isotropic Eliashberg theory in r²SCAN predicts that Ti3Co3Al (Cmcm) has a superconducting temperature by isotropic Eliashberg theory of 0.5 K.
Eliashberg theory (on r²SCAN's linear response, with PBEsol's spin-orbit correction) gives Ti2CSb (P63/mmc) (spin-orbit: if heavy) a superconducting temperature by isotropic Eliashberg theory of 2.4 K, a superconducting temperature by anisotropic Eliashberg theory in r2SCAN, with any correction for spin-orbit coupling of 2.8 K, an electron-phonon coupling λ of 0.56, a logarithmic mean energy of the phonons that couple in r2SCAN, with any correction for spin-orbit coupling of 20.2 meV, a Sommerfeld coefficient γ in r2SCAN, with any correction for spin-orbit coupling of 9.59 mJ/(mol K²) and a London penetration depth without defects in r2SCAN, with any correction for spin-orbit coupling of 51 nm.
isotropic Eliashberg theory in PBEsol predicts that BaPd2In3 (Cmcm) has a superconducting temperature by isotropic Eliashberg theory of 0.3 K.
isotropic Eliashberg theory in r²SCAN gives TiGeSi (C2/c) a superconducting temperature by isotropic Eliashberg theory of 0.0 K.
isotropic Eliashberg theory in r²SCAN predicts that La3In4Ge (I4/mcm) has a superconducting temperature by isotropic Eliashberg theory of 2.7 K.
isotropic Eliashberg theory in r²SCAN gives LaIrPdGe2 (P4/nmm) a superconducting temperature by isotropic Eliashberg theory of 2.6 K.
isotropic Eliashberg theory in r²SCAN predicts that Zr5N6 (C2/m) has a superconducting temperature by isotropic Eliashberg theory of 12.2 K.
isotropic Eliashberg theory in r²SCAN gives ScRuB2 (Pnma) a superconducting temperature by isotropic Eliashberg theory of 10.6 K.
isotropic Eliashberg theory in r²SCAN gives CaDy4Zn5 (P4/mmm) a superconducting temperature by isotropic Eliashberg theory of 1.7 K.
isotropic Eliashberg theory in r²SCAN predicts that Sc2BiS (R-3m) has a superconducting temperature by isotropic Eliashberg theory of 1.3 K.
isotropic Eliashberg theory in r²SCAN predicts that Sc5SiSe5 (Cm) (spin-orbit: if heavy) has a superconducting temperature by isotropic Eliashberg theory of 0.0 K.
isotropic Eliashberg theory in r²SCAN predicts that Ti6ON (P-31c) has a superconducting temperature by isotropic Eliashberg theory of 0.0 K.
isotropic Eliashberg theory in r²SCAN gives SrRh2Ga3 (Cmcm) a superconducting temperature by isotropic Eliashberg theory of 0.1 K.
isotropic Eliashberg theory in r²SCAN gives Zr2CN (R-3m) a superconducting temperature by isotropic Eliashberg theory of 2.4 K.
isotropic Eliashberg theory in r²SCAN gives Pr3GaGe3 (Imm2) a superconducting temperature by isotropic Eliashberg theory of 0.3 K.
isotropic Eliashberg theory in r²SCAN gives TiNb2C2 (C2/c) a superconducting temperature by isotropic Eliashberg theory of 5.5 K.